[optB88-vdW] La2RhSn4(110) in Amm2, 6.5 Å thick film: electron work function = 3.80 eV
[r2SCAN meta-GGA] Y2Mn3FeSi4 in P-4m2, Co substituting for Fe, 1 in 4 (remark: doubtful): lattice constant a = 3.872 Å, lattice parameter c = 10.41 Å, average of the 4 shortest interatomic distances from the doping site = 2.326 Å, per-atom volume change ΔV/V0 = -0.173 %
[HSE06 hybrid DFT] Ag4TeO4S in P2_13, Cu substituting for Ag (3-fold site), 1 out of 16 (remark: doubtful: it includes the strain energy of another functional's geometry): energy of substitution = 0.18 eV
[r2SCAN meta-GGA] Nb3B2 in P4/mbm, Pb substituting for Nb (12-fold site), Pb doping level: 4.17%: lattice constant a = 6.224 Å, lattice parameter c = 3.310 Å, average of the 12 shortest interatomic distances from the doping site = 2.812 Å, per-atom volume change ΔV/V0 = 1.006 %
[HSE12s] gamma′-GaSe, two-dimensional structure, 2 ML: E_vac − E_VBM = 6.00 eV [measured: GaSe (phase not stated): ionisation energy = 5.4 eV]
[HSE06 hybrid DFT] Mg3Pt3Al2 in P63/mcm, neutral Pt interstitial, 32-atom cell: density of electronic states g(E) within roughly 0.4 eV on either side of the Fermi level = 0.289 states/eV per atom
[optB88-vdW] Rb2MgCl2I2 in I4/mmm, S substituting for I, 1 out of 10: total spin magnetic moment of the cell = 1 Bohr magnetons, highest spin magnetic moment among all atomic sites = 0.806 Bohr magnetons
[DFT (PBEsol)] Co2PtNi8(100) in C2/m, 18.4 Å thick film: electron work function = 4.60 eV
[HSE06 hybrid DFT] WIr2In(110) in P4/mmm, 12.1 Å thick film: density of electronic states g(E) within roughly 0.2 eV on either side of the Fermi level = 0.444 states/eV per atom
[DFT (PBEsol)] VPd12Ag3 in P4/mmm, neutral vanadium on the Ag site (site 1 of 2), simulation box of 32 atoms: density of electronic states g(E) within roughly 0.4 eV on either side of the Fermi level = 1.039 states/eV per atom, spin polarization near the Fermi level = 2.70 %, highest spin magnetic moment among all atomic sites = 0.550 Bohr magnetons
[WC] Sr2ZnGeN(010) in P2_1/m, 9.4 Å thick film: density of electronic states g(E) within roughly 0.2 eV on either side of the Fermi level = 0.713 states/eV per atom
[rVV10] In4Te2SeS in R3m, Cl substituting for Te (site 2 of 2), 1 in 8: energy of substitution = -0.48 eV
[SCAN+rVV10] ordered Mg0.2Hg0.8S0.2Te0.8 in Imm2: theoretical HOMO-LUMO energy gap ΔEHL = 0.000 eV
[DFT (PBEsol)] double perovskite Ca2AlTaO6, N substituting for O (site 1 of 3), 1 out of 24: total spin magnetic moment of the cell = 1 Bohr magnetons, highest spin magnetic moment among all atomic sites = 0.550 Bohr magnetons
[r2SCAN meta-GGA] RhAg8 in I4/mmm, (110) surface, 12.0 Å film: theoretical VBM–CBM gap = 0.00 eV
[DFT (PBEsol)] Ti3Se in Cmcm, (010) surface, 14.1 Å film: density of electronic states g(E) within roughly 0.2 eV on either side of the Fermi level = 1.122 states/eV per atom
[PET-MAD-S 1.6 (machine-learned potential)] Ag4Al3 in R3: bulk modulus = 89 GPa
[DFT (PBEsol)] CsCl-type TiRu, Rh substituting for Ru, 1 out of 16: density of electronic states g(E) within roughly 0.4 eV on either side of the Fermi level = 0.370 states/eV per atom
[r2SCAN meta-GGA] HfNb2Al4 in I4/mmm: lattice constant a = 6.692 Å, lattice parameter c = 5.416 Å, D_calc = 6.466 g/cm3, mean nearest-neighbour (NN) spacing = 2.677 Å, average distance d_avg from Hf to the 4 nearest atoms = 2.887 Å
[MS-B86bl] TaPd5Al in P4/mmm, neutral He interstitial, 28-atom simulation cell, with respect to the elemental phases (remark: doubtful: it includes the strain energy of another functional's geometry): E_form = 2.31 eV
[SevenNet-0 (machine-learned potential)] V2FePt6 in P-62m (remark: not the ground state; without LO-TO splitting): highest optical phonon frequency at Γ = 198 cm-1
[HSE06 hybrid DFT] Pd7ZnSb2As2(100) in I4/mmm, 8.0 Å thick film: density of electronic states g(E) within roughly 0.2 eV on either side of the Fermi level = 0.300 states/eV per atom
[DFT (PBEsol)] ErH3O3 in P6_3/m (remark: not the ground state): lattice constant a = 6.202 Å, lattice parameter c = 3.479 Å, D_calc = 6.255 g/cm3, mean nearest-neighbour (NN) spacing = 1.176 Å, smallest interatomic separation = 0.976 Å [measured: a = 6.23, c = 3.5 Å (single crystal, X-ray diffraction), density = 6.09 g/cm³ (single crystal, pycnometer)]
[vdW-DF-cx] BaPdNiGa in R3m, (11-20) surface, 6.4 Å film: density of electronic states g(E) within roughly 0.2 eV on either side of the Fermi level = 0.546 states/eV per atom
[MVS] CaZrIr2 in P4/mmm, neutral Ca on the Zr site, simulation box of 32 atoms: density of electronic states g(E) within roughly 0.4 eV on either side of the Fermi level = 0.343 states/eV per atom
[DFT (PBEsol)] Ti2NbIn in P4/mmm: density of electronic states g(E) within roughly 0.4 eV on either side of the Fermi level = 1.058 states/eV per atom
[rev-vdW-DF2] Y3Rh2PdIn3 in P-62m: density of electronic states g(E) within roughly 0.2 eV on either side of the Fermi level = 0.686 states/eV per atom
[r2SCAN meta-GGA] SrCaPtAl in R3m, Au substituting for Pt, Au doping level: 14.3%: density of electronic states g(E) within roughly 0.4 eV on either side of the Fermi level = 0.744 states/eV per atom
[HSE06 hybrid DFT] Mg4Pt2InAl in P-6m2, Sn substituting for In, 1 in 4 (remark: doubtful): density of electronic states g(E) within roughly 0.4 eV on either side of the Fermi level = 0.218 states/eV per atom
[HSE06 hybrid DFT] CsRbCdSnTe4 in I222: cell volume per atom = 39.5 A^3/atom
[DFT (PBEsol)] TaPt6Ga in P4/mmm, neutral vacancy on the Ta sublattice, 32-atom simulation cell, with respect to the elemental phases: E_form = 3.19 eV
[rVV10] Mo4SSe3Te4 in P1, neutral Te vacancy (site 2 of 4), 24-atom cell, from the pure elements (remark: doubtful: it relaxed to a cell whose proportions differ from the given one's by over 8%): E_form = 2.14 eV